First-principles data

Task: estimate the DFT-PBEsol result for rock salt-type GaN:Ca,Sn (16.7% Ca, 16.7% Sn, relative to all cations) (stress-free, one quasi-random Ga32Ca8Sn8N48 cell) (remark: not checked against measurements).
Answer: lattice constant a 4.506 Å

Q: What does DFT (r2SCAN) give for scandium nitride (ScN) in Fm-3m, No. 225?
A: The lattice constant a is 4.497 Å.
In the lab, it shows a = 4.502 Å (rocksalt).